Simulation summary

At the r²SCAN+rVV10 level, the O_S defect in hexagonal cadmium sulfide shows a Bader charge of the O atom (defect charge 0) of -1.21 e.

At the ωB97M-V//ωB97X-D3(BJ) level, NH2⁻ loss from GeF2(NH2)⁻ to form GeF2 in the gas phase (remark: not checked against measurements) shows a dissociation energy at 0 K of 3.46 eV.

At the ωB97X-D3(BJ) level, gaseous OsMe⁻ (triplet, anion of: methylosmium) (remark: a ground state's spin is unsure) shows a Hirshfeld charge on the Os atom of -0.64 e, a Hirshfeld charge on the methyl ligand of -0.36 e, a Hirshfeld spin population on the Os atom of 1.99 and a Hirshfeld spin population on the methyl ligand of 0.01.

At the ωB97M-V//ωB97X-D3(BJ) level, TaCl4Br⁻(g) → TaCl4(g) + Br⁻(g) (remark: not checked against measurements) shows a dissociation energy at 0 K of 2.29 eV.

According to transition-state theory on optB88-vdW//r²SCAN+rVV10, the reaction O-H* + Ru(tmm)(CO)3 → O-Ru(CO)3(tmm·H)* (Ru(tmm)(CO)3 = tricarbonyl(trimethylenemethane)ruthenium) at a full inhibitor layer of octylphosphonic acid (bound by OctPO3H2 + OH* → PC8H18O3* + H2O; 0.7 per nm²) on methyl-terminated amorphous SiO2 with residual OH (2.8 Si-CH3 and 1.4 OH per nm²), a model of SiOCH (at a gas pressure of 10 Pa, in a 1.45 nm² simulation cell) (remark: not checked against measurements; one patch of a glass that a learned potential made; the slab may have a lower form; with estimated vibrations) has a log10 of the rate constant of the reaction from the adsorbed state in s⁻¹ (250 °C) of -11.2.

According to ωB97M-V//ωB97X-D3(BJ), the reactant complex of the gas-phase reaction Mo(MeCp)(CO)(NO) + HOSiH2OSiH2OH → MoH(OSiH2OSiH2OH)(MeCp)(CO)(NO) (singlet; second reactant: a molecular model of a pair of neighbouring silanols; surface modeled: silica) (remark: not checked against measurements) has an enthalpy at 298 K relative to the separated reactants of -173.8 kJ/mol.

According to PBE0-D3(BJ)//ωB97X-D3(BJ), gaseous CuO2 (name: copper dioxide) (remark: not checked against measurements; the double hybrid and the other functionals disagree) has an anion vertical detachment energy of 3.23 eV.

At the optB88-vdW on rev-vdW-DF2 geometries level, an ordered monolayer of the phosphonic acid C18H39O3P (R-PO(OH)2 → RPO3H* + ½ H2, R = octadecyl) on clean Au(111) single-crystal surface (remark: not checked against measurements; without the herringbone reconstruction; a small difference, which magnifies errors) shows a reaction energy per added molecule (on going from 3.43 to 3.92 per nm², negative if favourable) of -2.7 eV and a reaction energy per added molecule (on going from 3.92 to 4.58 per nm², negative if favourable) of -3.1 eV.

At the transition-state theory with Eckart tunneling on PW6B95-D3(BJ)//ωB97X-D3(BJ) level, the gas-phase proton-transfer reaction MoOCl4 + HCOOH → MoO(HCOO)Cl3 + HCl (remark: the same calculation in ωB97M-V missed its lab check on rates; overstated, as the saddle lies below the reactants) shows a log10 of the rate constant in cm³ molecule⁻¹ s⁻¹ (100 °C, high-pressure limit) of -13.7, a log10 of the rate constant in cm³ molecule⁻¹ s⁻¹ (200 °C, high-pressure limit) of -13.7, a log10 of the rate constant in cm³ molecule⁻¹ s⁻¹ (300 °C, high-pressure limit) of -13.7 and a log10 of the rate constant in cm³ molecule⁻¹ s⁻¹ (400 °C, high-pressure limit) of -13.6.

At the r²SCAN+rVV10 level, a Pca2_1 ZrO2 (001) slab in vacuum (12 cation layers) (polar along c, each face carrying 2 H2O per 27 Å² cell, with 1 H⁺ fewer on the positive face and 1 more on the negative face) (remark: not checked against measurements) shows a mean bond length of O bound to 3 cations (at the polarization's negative face) of 2.11 Å, a mean Bader charge of O bound to 3 cations (at the polarization's negative face) of -1.32 e, a mean bond length of O bound to 4 cations (at the polarization's negative face) of 2.20 Å, a mean Bader charge of O bound to 4 cations (at the polarization's negative face) of -1.35 e, a mean bond length of OH bound to 1 cation (at the polarization's negative face) of 2.16 Å and a mean Bader charge of OH bound to 1 cation (at the polarization's negative face) of -0.70 e.

At the ωB97X-D3(BJ) level, the gas-phase NbBr5···Al(C2H5)3 adduct formed prior to ligand exchange to Nb(C2H5)Br4 and Al(C2H5)2Br (calculated as a singlet) shows a Nb-Br distance (bond that the reaction breaks) of 2.56 Å, a Nb-Br Mayer bond order (bond that the reaction breaks) of 0.89, a Al-C distance (bond that the reaction breaks) of 2.00 Å, a Al-C Mayer bond order (bond that the reaction breaks) of 0.87, a Nb-C distance (bond that the reaction forms) of 2.78 Å and a Nb-C Mayer bond order (bond that the reaction forms) of 0.30.

According to r2SCAN, an O atom (bonded to 2 Ga and 2 Zn; 3.62 Å from the defect) at interstitial H (charge -1; as H on metal; nearest metals Zn at 1.7 Å, In at 2.1 Å, Zn at 2.9 Å, Ga at 3.0 Å and In at 3.2 Å) in amorphous InGaZnO4 (remark: such values missed their lab check; a learned potential made the glass; usually not the lowest form at this charge; includes a lasting rearrangement of the glass) has a quadrupole coupling C_Q of ¹⁷O of 2.54 MHz and a field-gradient asymmetry η of 0.43.